Simulation summary

With RPBE ΔSCF on r2SCAN+rVV10 geometries, we obtain for a surface Mo atom (bonded to 10 Mo, and to C and Ga of the adsorbate; 0.1 Å above the adsorbate-free surface's top heavy atom; one of 3 alike) beside intact adsorbed GaMe3 on adsorbate-free Mo(110) (coverage 0.89 per nm²) (remark: its lab check passed, but had no case like this; at best metastable, as a reacted form is lower) an EB(Mo 3d5/2) (EF = 0, calibrated to one experimental line) of 227.76 eV and a Mo 3d5/2 CLS relative to the substrate component of -0.14 eV.